Calculated properties

When the gas-phase oxidative addition Rh(C2H4)2(acac) + CH3CH2I → Rh(C2H4)2(C2H5)(acac)I (acac: acetylacetonate) is calculated with ωB97X-D3(BJ), the ΔSr(T = 298 K, P = 1 bar) is -173.3 J/(mol K) and the ZPE correction to ΔH_rxn is 5.0 kJ mol⁻¹.
We ran HSE06 hybrid DFT on a scandium–germanium defect pair (Sc_Zr–Ge_Zr) in baddeleyite (ZrO2) (charge 0, spin 1/2, about C1 symmetry, nucleus: O with 3 Zr at 2.11 to 2.17 Å and 1 O at 2.16 Å, 2.16 Å from the atom with the most spin) (remark: a lower, rearranged state exists) and found that its Fermi contact hyperfine coupling a_iso of ¹⁷O is -69.2 MHz, its anisotropic part b of the ¹⁷O hyperfine interaction (A∥ = a_iso + 2b) is -69.5 MHz, its e²qQ/h for ¹⁷O is -5.90 MHz, its asymmetry parameter η is 0.22, its ∫(ρ↑ − ρ↓) dV over the atom's Voronoi cell is 0.422 electrons and its s-orbital spin population in the atom's PAW sphere is 0.011 electrons.
We ran optB86b-vdW on r²SCAN geometries on calcium diffusion via vacancies in AlOs [#221] (substitutional on the Os site, paired with V_Os) (remark: not checked against measurements; an upper bound; activation energies built on it missed their lab check) and found that its migration barrier in all three dimensions is 2.76 eV and its highest transition-state energy among the impurity hops, referenced to the ground-state impurity–vacancy complex is 0.72 eV.
When gaseous YCl3(thf)⁻ (doublet, anion of: trichloro(tetrahydrofuran)yttrium) is calculated with ωB97X-D3(BJ), the E_ZPE is 3.327 eV.
When Ru(hfac)* + H* to Ru* + Hhfac* on ruthenium(0001) (Hhfac: hexafluoroacetylacetone (enol), hfac: hexafluoroacetylacetonate) is calculated with rev-vdW-DF2 (remark: the barrier may be far too high, as the path may not begin at the reactant's lowest pose; an earlier saddle may be higher), the TS Ru···O distance (bond cleavage) is 2.65 Å and the q_Bader(ads) at the TS is -1.16 e.
We ran r2SCAN meta-GGA on a freestanding (001) thin film (t = 1.17 nm) of TaAs [#109] (8-atomic-layer asymmetric slab, ordered H adsorption on the Ta-terminated top side at 8.4 × 10¹⁴ atoms/cm², 300 K, conduction along the low-conductance in-plane <100> axis) (remark: not checked against measurements) and found that its ballistic conductance per unit width for a Fermi level shift of -0.2 eV is 4.24 G₀/nm, its ballistic conductance per unit width for a Fermi level shift of -0.1 eV is 4.03 G₀/nm, its ballistic conductance per unit width for a Fermi level shift of +0.1 eV is 3.60 G₀/nm and its ballistic conductance per unit width for a Fermi level shift of +0.2 eV is 2.71 G₀/nm.
When Y/V co-doped tetragonal HfO2 (P42/nmc) with 3.12% Y and 3.12% V on the cation sites (fully relaxed, single Hf30YVO64 SQS) is calculated with r²SCAN+rVV10 (remark: the tetragonal cell is distorted, and is tetragonal only on average), the cell volume normalized per cation site is 33.32 Å^3.
We ran HSE06 ΔSCF on an O atom (bonded to 2 Si at 1.64 to 1.65 Å with an angle of 144°; 2.0 Å from the defect's centre; 0.1 Å into the Si from the Si/SiO2 interface at the channel's upper face) at a Si dangling bond (backed by two Si and one O) with added F (charge 0; 0.1 Å into the amorphous SiO2 from the Si/SiO2 interface at the channel's upper face) in a stack of La-doped HfO2/SiO2 on Si(001) (remark: atoms' shifts narrowly missed their lab check; one small model of the interface; includes this model's interface dipole) and found that its ΔBE of O 1s (reference: mean line inside the a-SiO2 on top of the channel, defect absent) is -0.97 eV.
We ran r²SCAN+rVV10 on the reaction O-AlMeCl* + H2O → O-AlCl(OH)* + CH4 (co-reactant's ligand exchange; following O-H* + AlMe2Cl → O-AlMeCl* + CH4; the grafted Al is bonded to one O and one OH of the surface) on hydroxylated monoclinic HfO2(-111), with 2.3 terminal OH and 2.3 bridging OH per nm² (1.31 nm² cell) and found that its new Al-O bond length in the product is 1.69 Å.
We ran LAK with a full core hole on r²SCAN geometries on an O atom (neighbours Zn at 1.94 Å (which has 5 O), In at 2.10 Å (6 O), In at 2.14 Å (6 O), In at 2.28 Å (5 O)) in amorphous indium zinc oxide with an atomic In:Zn ratio of 1:2 (quenched structure 5, no defects, broadening of 1 eV, energy axis shifted so the ZnO peak matches experiment) (remark: not checked against measurements; a learned potential made the glass) and found that its O K-edge XANES peak height (absolute cross section, peak 1 of 3) is 0.84 Mb, its O K-edge absorption cross section at the 2nd of 3 peaks is 0.70 Mb and its oxygen K-edge X-ray absorption cross section at peak 3 of 3 is 0.71 Mb.
When a chlorine–calcium defect pair (Cl_O–Ca_Ga) in beta-Ga2O3 [#12] (minimum-energy configuration at every charge state) is calculated with HSEsol (remark: not checked against measurements), the relaxation volume in charge state +1 with the Fermi level at the valence band maximum is 22.3 Å^3 and the relaxation volume for q = +1, EF at the CBM is 29.4 Å^3.
When the reaction CHCC* → CHC* + C* on Al-terminated NiAl(100) is calculated with rev-vdW-DF2 (remark: a much lower path may exist), the stretched C–C distance of the dissociating bond in the transition state is 2.10 Å, the magnitude of the TS imaginary frequency with the slab atoms held fixed is 290 cm^-1, the q_Bader(ads) at the TS is -3.80 e and the zero-point energy correction to the forward activation energy is -0.10 eV.
When a chromium atom occupying a magnesium lattice site (Cr_Mg) in ZnMgO2 [#26] (chemically ordered alloy) is calculated with r2SCAN meta-GGA, the chromium Bader net charge at a total defect charge of +3 is 2.11 e, the chromium Bader net charge at a total defect charge of +2 is 2.00 e, the chromium Bader net charge at a total defect charge of +1 is 1.79 e and the chromium Bader net charge at a total defect charge of 0 is 1.42 e.
When an yttrium atom occupying a hafnium lattice site (Y_Hf) in hafnon (HfSiO4) (total magnetization (μB): 1 for q = 0, 0 for q = -1) is calculated with HISS (remark: this method missed its lab check), the acceptor ionization energy (0/−1) is 0.75 eV and the transition level ε(0/−1) measured down from the CBM is 7.46 eV.
When the reaction Ir(C2H4)(Cp)* → Ir(C2H4)* + (Cp)* on Ir(100) is calculated with harmonic transition-state theory on rev-vdW-DF2 (remark: this method missed its lab check on barriers; an adsorbate's ring lies on the surface, and has nearly left its metal), the log10 of the forward rate constant in s⁻¹ at 200 °C is 5.8, the log10 of the forward rate constant in s⁻¹ at 300 °C is 7.0 and the log10 of the forward rate constant in s⁻¹ at 400 °C is 7.9.
When the band of the O-H stretch of OH bonded to Ga and In (one mode per cell) at the reacting site before the step O-H* + SiH3(NiPr2) → O-SiH3* + HNiPr2 on a-InGaZnO4 (6.9 OH/nm²) (1.2 nm² supercell) is calculated with r²SCAN+rVV10 (remark: such values missed their lab check in r2SCAN+rVV10; one small patch, and a learned potential made the glass), the harm. freq. is 3772 cm^-1, the anharmonicity-corrected wavenumber (Morse model) is 3586 cm^-1 and the ω_harm (D in place of H) is 2746 cm^-1.
We ran PBEsol on r²SCAN geometries on an antimony atom occupying a nitrogen lattice site (Sb_N) in ZrN [#225] (rich limits from the elemental reference phases or the onset of spontaneous vacancy formation, neglecting secondary compound phases) (remark: not checked against measurements) and found that its Sb impurity formation energy in the Zr-rich limit, referenced to bulk Sb is 6.05 eV and its Sb impurity formation energy in the N-rich limit, referenced to bulk Sb is 9.02 eV.
When an O atom (bonded to 3 In and 1 Ga; 2.97 Å from the defect) at an O vacancy (charge +2; the missing O was bonded to 2 In and 1 Ga; nearest metals Ga at 2.0 Å, In at 2.0 Å, In at 2.5 Å, In at 3.4 Å and In at 3.4 Å) in amorphous indium gallium oxide with an atomic In:Ga ratio of 2:1 is calculated with r2SCAN meta-GGA (remark: not checked against measurements; a learned potential made the glass; without the cell's charged background, about 0.2 eV higher per unit of positive charge; with the core hole its sign may differ), the initial-state chemical shift of the O 1s binding energy from its mean in the defect-free film is 0.04 eV and the O 1s binding energy shift without final-state effects, relative to the same atom in the absence of the defect is 0.08 eV.
We ran r²SCAN+rVV10 on the reaction O-H* + LaCp3 → O-La(C5H5)2* + CpH (first ligand exchange) on (101) face of α-cristobalite (SiO2) bearing 4.9 single silanols (≡Si–OH) per square nanometre (1.63 nm² surface cell) and found that its saddle-point distance R(H···C) of the bond formed in the reaction is 1.34 Å, its saddle-point distance R(La···O) of the bond formed in the reaction is 2.41 Å, its TS bond length of the scissile O-H bond is 1.30 Å, its La-C distance at the transition state (a bond that the reaction breaks, shortest of 5) is 2.93 Å, its La-C distance at the transition state (a bond that the reaction breaks, longest of 5) is 3.00 Å and its lower bound on the magnitude of the unstable-mode frequency at the transition state is 1078 cm^-1.
When a lithium–zinc defect pair (Li_i–Zn_Ga) in zinc-blende GaAs [#216] (charge 0, C2v symmetry, local vibrational mode: the highest of 3) is calculated with r2SCAN meta-GGA, the Δω_harm (⁷Li → ⁶Li at the defect) is 28.6 cm^-1.
We ran r2SCAN meta-GGA on Ge3N4 [P63/m] (β-Si3N4-type structure, in tension along [0001], other stresses relaxed) and found that its interatomic distance of the most elongated Ge-N neighbor pair at 0% strain in tension is 1.840 Å, its interatomic distance of the most elongated Ge-N neighbor pair at 1% strain in tension is 1.848 Å, its interatomic distance of the most elongated Ge-N neighbor pair at 2.5% strain in tension is 1.860 Å, its interatomic distance of the most elongated Ge-N neighbor pair at 5% strain in tension is 1.881 Å, its interatomic distance of the most elongated Ge-N neighbor pair at 7.5% strain in tension is 1.903 Å and its interatomic distance of the most elongated Ge-N neighbor pair at 10% strain in tension is 1.925 Å.
When gaseous Mo(PF3)2 (name: bis(trifluorophosphine)molybdenum) is calculated with G0W0@ωB97X-D3(BJ)//ωB97X-D3(BJ) (remark: not checked against measurements; a ground state's spin is unsure), the ionisation energy of occupied level 1, counted from the highest, degenerate levels grouped is 7.3 eV, the ionisation energy of occupied level 2, counted from the highest, degenerate levels grouped is 7.8 eV, the ionisation energy of occupied level 3, counted from the highest, degenerate levels grouped is 8.1 eV, the ionisation energy of occupied level 4, counted from the highest, degenerate levels grouped is 8.3 eV, the ionisation energy of occupied level 5, counted from the highest, degenerate levels grouped is 8.8 eV and the ionisation energy of occupied level 6, counted from the highest, degenerate levels grouped is 12.1 eV.
We ran RPBE ΔSCF on r²SCAN+rVV10 geometries on a Cl atom (bonded to 3 Co of the surface) of the adsorbed product of the step WCl5 → WCl4* + Cl* on adsorbate-free Co (0001) facet (adsorbed at a surface density of 1.19 × 10¹⁴ per cm²) (remark: its lab check passed, but had no case like this; the program warned about the relaxation's electronic state; the product may have lower forms) and found that its BE(Cl 2p3/2) relative to the Fermi edge with single-line experimental calibration is 198.61 eV.
We ran RPBE on in-plane Ta diffusion in the Σ5 (310)/[001] symmetric tilt GB of BCC Mo (remark: the same calculation in r2SCAN missed its lab check; may depend on the cell's width) and found that its Em^[001] (Ta interstitial/interstitialcy) is 1.11 eV and its Em^[1-30] (Ta interstitial/interstitialcy) is 1.96 eV.